DFT results

monoclinic HfO2 [P21/c], Ca on Hf's site next to a vacancy of O, charge +1, spin 1/2, on the O site with 3 Hf at a mean 2.08 Å, about C1 symmetry, nucleus: O with 2 Hf at 2.12 to 2.23 Å and 1 Ca at 2.26 Å, with the most spin; HSE06 (remark: this charge is never the stable one); p-projected spin magnetization within the atom's PAW sphere 0.661 electrons
wurtzite AlN, Al-site Pt (Pt_{Al}), charge +2, spin 1/2, about Cs symmetry, nucleus: N with 3 Al at 1.90 to 1.95 Å and 1 Pt at 1.97 Å, 1.97 Å from the atom with the most spin, mean of 2 alike; HSE06; p-projected spin magnetization within the atom's PAW sphere 0.129 electrons
sapphire (Al2O3), Ga-N pair (Ga_{Al}–N_{O}), charge 0, spin 1/2, about C1 symmetry, nucleus: O with 4 Al at 1.87 to 2.02 Å, 2.66 Å from the atom with the most spin; HSE06; p-projected spin magnetization within the atom's PAW sphere 0.035 electrons
m-ZrO2, Ca-vacancy pair (Ca_{Zr}–V_{O}), charge +1, spin 1/2, on the O site with 3 Zr at a mean 2.09 Å, about C1 symmetry, nucleus: O with 3 Zr at 2.05 to 2.22 Å, 2.53 Å from the atom with the most spin; HSE06 (remark: this charge is never the stable one); p-projected spin magnetization within the atom's PAW sphere 0.085 electrons